[r²SCAN] LaNiAs2 in P4/nmm: E_form = -1.01 eV per atom
[vdW-DF-cx] ordered In0.5Al0.5Se0.25S0.75 in Cm, Cm ordered phase, 40% dissimilar pairs: average DOS within approximately ±0.4 eV of the Fermi level = 0.082 states/eV per atom
[HSE] Al7P4Sb3 in R3, -3% biaxial strain in the (11-20) plane, other dimensions held: average nearest-neighbor distance ⟨dNN⟩ = 2.387 Å, minimum first-shell coordination distance d_min of Sb = 2.573 Å, longest center-to-vertex distance in the Sb coordination polyhedron = 2.613 Å
[HSE] gallium vanadate (GaVO4) in I41/amd: mass density = 4.468 g/cm3, average nearest-neighbor distance ⟨dNN⟩ = 1.724 Å, length of lattice vector a = 5.789 Å, length of lattice vector c = 8.193 Å, average Ga-site bond length (8 nearest neighbors) = 2.626 Å
[MS-B86bl] YIr2In in P63/mmc, under uniaxial strain of +1.5% in the [1-100] direction: computed Eg = 0.00 eV
[HSE] TiNb11 in Cmmm: average DOS within approximately ±0.4 eV of the Fermi level = 1.181 states/eV per atom
[rev-vdW-DF2] NbSn2S3Se3 in R3: average DOS within approximately ±0.2 eV of the Fermi level = 0.244 states/eV per atom
[PET-OMat-S (machine-learned potential)] Cu2SbSn in Cmmm (remark: doubtful: it relaxed to a cell whose proportions differ from the given one's by over 8%): lowest Γ-point phonon frequency excluding acoustic modes (imaginary reported as negative) = -58.68 1/cm
[MACE-MPA-0 (machine-learned potential)] WPt7 in I4/mmm: C44 = 90.11 GPa, Voigt-Reuss-Hill Poisson ratio ν_VRH = 0.364, longitudinal wave speed cL in a polycrystal = 4.278 km s⁻¹, isotropic aggregate VS = 1.975 km s⁻¹, Debye temperature (elastic) = 264.9 K
[BLYP] BaSrPt in P4/nmm: volume per atom = 35.6 Å^3/atom
[HSE06+D3] C8H10N14O4 in P-1: computed smallest direct gap = 3.423 eV
[PBEsol+D3(BJ)] C14H8S2 in P21/c, at the lattice parameters of C14H8Se2 (remark: doubtful): directionally averaged hole effective mass (harmonic mean) = 4.822 m₀